First-principles data

When the reaction Ru(acac)2(CO)2 → Ru(acac)(CO)2* + acac* (Ru(acac)2(CO)2 = bis(acetylacetonato)dicarbonylruthenium) on bare Cu(111) (1.48 nm² cell) is calculated with optB88-vdW//r2SCAN+rVV10 (remark: not checked against measurements), the annealed-surface reaction energy, separated reactants to adsorbed products is -1.54 eV.

We ran optB88-vdW//r2SCAN+rVV10 on bis(cyclopentadienyl)dihydridomolybdenum adsorbed on a full inhibitor layer of butanethiol (bound by BuSH → C4H9S* + ½ H2; 6.1 per nm²), less one molecule per cell, on bare tungsten(110) (1.48 nm² cell) (remark: not checked against measurements; the reference layer relaxed to a lower form) and found that its ΔE$_{ads}$ for the molecularly adsorbed state (negative = stable) is -0.72 eV.

When MoO2Cl2 adsorbed on a full inhibitor layer of octylphosphonic acid (bound by OctPO3H2 + NH2* → PC8H18O3* + NH3; 4.3 per nm²) on amorphous Si3N4 with 4.3 NH2 and 4.3 NH per nm² (1.16 nm² cell) is calculated with optB88-vdW//r2SCAN+rVV10 (remark: not checked against measurements; one patch of a glass that a learned potential made; the slab has a lower form), the ΔE$_{ads}$ for the molecularly adsorbed state (negative = stable) is -0.48 eV.

We ran transition-state theory on rev-vdW-DF2//r2SCAN+rVV10 on the reaction Si-H* + Hf(MeCp)2Me(OMe) → Si-Hf(MeCp)2(OMe)* + CH4 (Hf(MeCp)2Me(OMe) = methoxo(methyl)bis(methylcyclopentadienyl)hafnium) on Si(110) covered by a monolayer of hydrogen (one atom bound to each uppermost Si) (1.25 nm² cell, gas at 10 Pa) (remark: this method missed its lab check on sticking probabilities) and found that its Arrhenius activation energy of the reaction from the adsorbed state at 250 °C is 1.41 eV, its log10(k/s⁻¹) from the adsorbed state at 250 °C is -1.8, its log10 of the back-reaction rate constant in s⁻¹ at 250 °C is -2.5 and its log10 γ (γ = reaction probability per collision) at 250 °C is -15.4.

When the reaction O-H* + Hf(NMe2)4 → O-Hf(NMe2)3* + HNMe2 (Hf(NMe2)4 = tetrakis(dimethylamido)hafnium) at a full inhibitor layer of aniline (bound by aniline → C6H6N* + H*; 1.4 per nm²) on dried a-SiO$_{2}$ substrate with strained Si exposed at the surface and free OH at 1.4 groups/nm² (1.45 nm² cell, gas at 10 Pa) is calculated with transition-state theory on rev-vdW-DF2//r2SCAN+rVV10 (remark: not checked against measurements; from a constrained structure, not a true saddle; one patch of a glass that a learned potential made; the slab has a lower form; with estimated vibrations), the Arrhenius activation energy of the reaction from the adsorbed state at 250 °C is 0.66 eV, the log10(k/s⁻¹) from the adsorbed state at 250 °C is 6.7, the log10 of the back-reaction rate constant in s⁻¹ at 250 °C is 8.2 and the log10 γ (γ = reaction probability per collision) at 250 °C is -1.0.

We ran r2SCAN+rVV10 on the reaction HfCl4 → HfCl3* + Cl* at a full inhibitor layer of butanethiol (bound by BuSH → C4H9S* + H*; 3.6 per nm²) on clean CoSi$_{2}$(111) surface with Si-Co-Si trilayer termination (1.10 nm² cell) (remark: not checked against measurements; an unconfirmed saddle) and found that its transition-state energy relative to the separated reactants is 0.17 eV, its barrier height measured from the adsorbed state is 0.62 eV and its shift of the transition-state energy by the inhibitor, inhibited less uninhibited surface, each at its best site is 1.26 eV.

When H2O adsorbed on a full inhibitor layer of isopropanol (bound by iPrOH + OH* → C3H7O* + H2O; 5.0 per nm²) on amorphous HfO2 with 6.7 OH per nm² (1.19 nm² cell) is calculated with r2SCAN+rVV10 (remark: one patch of a glass that a learned potential made), the change in surface dipole moment per simulation cell upon adsorption (positive when its positive end faces outward) is -0.05 e Å, the zero-point correction to the adsorption energy, ΔE$_{ZPE}$ is 0.12 eV and the adsorption entropy from harmonic vibrational frequencies at 250 °C and 1 bar is -155 J/(mol K).

We ran transition-state theory on rev-vdW-DF2//r2SCAN+rVV10 on the reaction C6H9* + H2 → hexyne + H* at a full inhibitor layer of 3-hexyne (bound by hexyne → C6H9* + ½ H2; 3.4 per nm²) on bare cobalt(0001) (1.47 nm² cell, gas at 10 Pa) (remark: r2SCAN+rVV10 missed its lab check on layers' densities and losses) and found that its Arrhenius desorption energy E$_{des}$ of the gaseous product, T = 250 °C is 1.65 eV and its log10[k$_{des}$(product) (s⁻¹)] at 250 °C is 4.3.